compound, symmetry, system, functional, remark, result, lab value
EuTe, "Fm-3m, cubic", -, DFT-PBEsol, -, net spin moment 3.5 Bohr magnetons per atom, -
zinc-blende AlAs, "F-43m, cubic", (001) plane strained biaxially by +0.5%, CHGNet 0.3.0 (machine-learned potential), -, lowest zone-center optical phonon frequency (negative if imaginary) 175.9 cm^-1, -
B1 TiC, -, at 2 GPa, DFT-r2SCAN, -, N(E) within ~0.2 eV of EF 0.128 states/eV per atom; m.p. 3314 K, "TiC (B1 (NaCl), Fm-3m) at ambient pressure: melting point 3067 °C, or 3340 K (MC_x)"
HgZn3S3Se, P3m1, -, DFT-PBEsol, -, electron band mass 0.10 mₑ, -
IrPt2NiSi4, "Pm, monoclinic", (100) plane strained biaxially by +1.5%, DFT-PBEsol, -, N(E) within ~0.2 eV of EF 0.265 states/eV per atom; strain energy per atom 6.867 meV/atom; half-trace of the in-plane stress tensor (compression negative) 5.127 GPa, -
CdAlInTe4, "I-4, tetragonal", -, DFT-PBEsol, -, unit cell dimension a 6.132 Å; length of lattice vector c 12.25 Å; density 5.515 g/cm³; mean nearest-neighbour (NN) spacing 2.689 Å; smallest first-neighbour distance of cadmium 2.824 Å; longest Cd bond length in the first coordination shell 2.824 Å, -
Cs4PF, "Pmn2_1, orthorhombic", (001) plane strained biaxially by +3%, MACE-MPA-0 (machine-learned potential), doubtful: it relaxed to a cell whose proportions differ from the given one's by over 8%, strain energy per atom 7.966 meV/atom; half-trace of the in-plane stress tensor (compression negative) 0.763 GPa, -
ZrNbTi2Si4, Pmm2, -, PET-MAD-S 1.6 (machine-learned potential), -, volume 16 Å3/atom, -
AuInCl4, "C2/m, monoclinic", -, PET-OMAD-S+D3(BJ) (machine-learned potential), -, volume 24 Å3/atom, -
Ti2CN, "P4/mmm, tetragonal", -, DFT-PBE, -, volume 10 Å3/atom, -
zinc-blende GaBi, -, uniaxial strain ∥ [110]: -0.5%, PBEsol+SOC, -, volume 32 Å3/atom, -
Li2MnF6, "P4_2/mnm, tetragonal", -, DFT-PBE, -, net spin moment 0.3 Bohr magnetons per atom, -